Calculated properties

## ZnSe (F-43m) with Li on 1.56% of the Zn sites (3.4×10²⁰ cm⁻³), periodic array of neutral dopants, at the undoped r2SCAN lattice, no spin-orbit coupling
LAK on r2SCAN geometries results
remark: not checked against measurements
Fermi level below the valence band edge (undoped host with as many holes in rigid bands): 0.089 eV
density of states at the Fermi level (undoped host with as many holes in rigid bands): 5.8e+21 per eV per cm³

## amorphous Ga₂O₃ (a-Ga₂O₃), Ga atom (bonded to 5 O at 1.87 to 2.34 Å), pristine, quenched model 5
r2SCAN with semicore states results
remark: such values missed their lab check; a learned potential made the glass
quadrupole coupling C_Q of ⁷¹Ga: 16.4 MHz

## gas-phase protolytic ligand exchange between GaF₃ and CH₃C(O)OH forming Ga(CH₃C(O)O)F₂ and HF
transition-state theory with Eckart tunneling on CCSD(T)//ωB97X-D3(BJ) results
remark: the same calculation in ωB97M-V missed its lab check on rates; in ωB97M-V at 300 °C it's limited by collisions, so only an upper bound; overstated, as the saddle lies below the reactants; its basis overbinds saddles with such heavy atoms, so the barrier is probably too low
log10 of the rate constant in cm³ molecule⁻¹ s⁻¹ (100 °C, high-pressure limit): -9.5
log10 of the rate constant in cm³ molecule⁻¹ s⁻¹ (200 °C, high-pressure limit): -9.4
log10 of the rate constant in cm³ molecule⁻¹ s⁻¹ (300 °C, high-pressure limit): -9.4
log10 of the rate constant in cm³ molecule⁻¹ s⁻¹ (400 °C, high-pressure limit): -9.4

## amorphous Ga-Zn oxide (Ga:Zn = 1:5), O atom (bonded to 1 Ga and 2 Zn; 2.56 Å from the defect) at interstitial H (charge +1; as a hydroxyl; nearest metals Zn at 2.6 Å, Zn at 2.6 Å, Zn at 2.7 Å, Zn at 3.1 Å and Ga at 3.4 Å)
HSE06 on r2SCAN geometries results
remark: such values missed their lab check; a learned potential made the glass; includes a lasting rearrangement of the glass
quadrupole coupling C_Q of ¹⁷O: -3.84 MHz

## a Si dangling bond (backed by two C and one O) near the interface of SiO2 on 3C-SiC(001), 0.7 Å into the 3C-SiC from interface 1
r²SCAN results
remark: one site in one model; the same calculation in HSE06 failed its lab check
transition level above valence band of 3C-SiC (+1/0): 0.99 eV

## inward diffusion of F at the Si/Ti-terminated C54-TiSi2(131) surface, axes a < b < c, the most weakly bound atom of an adsorbed layer of 9.5 F atoms/nm² (7 per cell), with the others left on the surface, from its most stable site up to 2.15 Å deep to that 2.15 to 4.3 Å deep
rev-vdW-DF2 results
remark: not checked against measurements; metastable, as a structure with a displaced host atom lies over 1 eV lower; the saddle leads to a state with a displaced host atom; not the effective barrier, as the route passes a lower minimum that would trap the atom
energy of the saddle point relative to the starting site (without zero-point energy): 1.09 eV

## gallium nitride, Al–N defect pair (Al_Ga–Nᵢ), defect charge 0, C1 point symmetry
RPBE at r2SCAN's lattice results
bond length N-N (at the defect): 1.378 Å
mean distance from Al to 4 N neighbours (for the defect's Al): 1.887 Å

## gaseous NiClBr, name: bromochloronickel
G0W0@ωB97X-D3(BJ)//ωB97X-D3(BJ) results
remark: not checked against measurements
binding energy of occupied level 1 (counted from the highest, with levels of like energy grouped): 11.2 eV
binding energy of occupied level 2 (counted from the highest, with levels of like energy grouped): 11.2 eV
binding energy of occupied level 3 (counted from the highest, with levels of like energy grouped): 12.0 eV
binding energy of occupied level 4 (counted from the highest, with levels of like energy grouped): 12.0 eV
binding energy of occupied level 5 (counted from the highest, with levels of like energy grouped): 12.2 eV
binding energy of occupied level 6 (counted from the highest, with levels of like energy grouped): 12.4 eV

## O vacancy near the interface of HfO₂/SiO₂ on Si(110), 0.8 Å deep in a-SiO₂ from interface 1 with the top (110) surface of Si, 2-fold Si-coordinated site
HSE06 results
remark: one site in one model; this method missed its lab check
isotropic Si-29 hyperfine coupling of the atom with the most spin (charge state +1): -246.8 MHz

## HfCp(NMe2)3 adsorbed on bare β-Si3N4(0001), coverage 0.67 per nm², reacted: split into HfC11H22N3 (on N and Si) and H (on N), 1 C-H bond opened
HSE06-D3//r2SCAN+rVV10 results
remark: not checked against measurements; the surface is metastable, as it has a lower form; other products may be lower
reactive adsorption energy from the gas (negative if exothermic): -6.70 eV

## the gas-phase dissociation MnCp(CO)2(N2)⁺ → MnCp(CO)(N2)⁺ + CO
ωB97M-V//ωB97X-D3(BJ) results
remark: not checked against measurements; far from the other functionals; the double hybrid and the other functionals disagree; a ground state's spin is unsure
dissociation energy at 0 K: 0.69 eV

## gas-phase abstraction TaH3Cp2 + NH2 → TaH2Cp2 + NH3
transition-state theory with Eckart tunneling on ωB97M-V//ωB97X-D3(BJ) results
remark: not checked against measurements; overstated, as the saddle lies below the reactants; strong spin-orbit coupling is left out
log10 of the rate constant in cm³ molecule⁻¹ s⁻¹ (100 °C, high-pressure limit): -11.6
log10 of the rate constant in cm³ molecule⁻¹ s⁻¹ (200 °C, high-pressure limit): -11.8
log10 of the rate constant in cm³ molecule⁻¹ s⁻¹ (300 °C, high-pressure limit): -11.9
log10 of the rate constant in cm³ molecule⁻¹ s⁻¹ (400 °C, high-pressure limit): -12.0